Q: What does r2SCAN give for triclinic TbWO4Br (space group P-1) (remark: 4f levels left out)?
A: The calculated band gap is 2.92 eV.